## single-atom O adsorbate on the mixed Al+Sc termination of Al$_{3}$Sc(111)
rev-vdW-DF2 results
adsorbate net charge from Bader charge analysis: -1.65 e
adsorption-induced work function shift Δφ for a surface area of 1.16 nm² per adsorbate: 0.00 eV
maximum harmonic vibrational wavenumber of the adsorbate: 466 cm^-1

## SiMe3(NHSiMe3) adsorbed on bare Pt(111), adsorbed without dissociation, 0.94/nm²
r2SCAN+rVV10 results
remark: at best metastable, as a reacted form is lower in r2SCAN+rVV10
Q$_{Bader}$(adsorbate), net: 0.10 e
adsorption-induced work function change: -0.74 eV

## AlH(N(CH3)3) adsorbed on Al-terminated γ-TiAl(110)
rev-vdW-DF2 results
adsorbate net charge from Bader charge analysis: -0.39 e
adsorption-induced work function shift Δφ for a surface area of 1.37 nm² per adsorbate: -1.30 eV
maximum harmonic vibrational wavenumber of the adsorbate: 3040 cm^-1

## CO on Mo(110) with 11.4 preadsorbed O atoms per nm², slab area 1.75 × 10⁻¹⁴ cm² per cell
rev-vdW-DF2 results
remark: the layer rearranges into a higher form than its reference, and a lower one may exist; the layer has a lower arrangement that the search missed
adsorbate net charge from Bader charge analysis: -1.20 e
work function change upon adsorption, ΔΦ: 0.17 eV
maximum harmonic vibrational wavenumber of the adsorbate: 1186 cm^-1

## H(ads) on Ir(111) predosed with O to 5.0 atoms per nm², slab area 1.61 × 10⁻¹⁴ cm² per cell
rev-vdW-DF2 results
adsorbate net charge from Bader charge analysis: -0.05 e
work function change upon adsorption, ΔΦ: 0.01 eV
maximum harmonic vibrational wavenumber of the adsorbate: 2123 cm^-1

## Co(acac)2 adsorbed on Si-terminated CoSi2(111) precovered with 4.0 Si per nm², 1.49 nm² cell, acac: acetylacetonate
rev-vdW-DF2 results
adsorbate net charge from Bader charge analysis: -1.06 e
work function change upon adsorption, ΔΦ: -0.98 eV
maximum harmonic vibrational wavenumber of the adsorbate: 3103 cm^-1

## PF$_{3}$ on CO-precovered Rh(111) (4.0 CO/nm²), slab area 1.01 × 10⁻¹⁴ cm² per cell
rev-vdW-DF2 results
adsorbate net charge from Bader charge analysis: 0.14 e
work function change upon adsorption, ΔΦ: -0.26 eV
maximum harmonic vibrational wavenumber of the adsorbate: 847 cm^-1

## atomic N adsorbate on non-crystalline SiO$_{2}$ with 4.1 OH per nm², 0.69/nm² coverage
r2SCAN+rVV10 results
remark: one small patch, and a learned potential made the glass; the surface is metastable, as it has a lower form; a bond of the surface opens
Q$_{Bader}$(adsorbate), net: -0.69 e
E$_{vac}$(after adsorption) − E$_{vac}$(before adsorption): -0.11 eV
absolute Hirshfeld spin moment of the adsorbate: 0.64 Bohr magnetons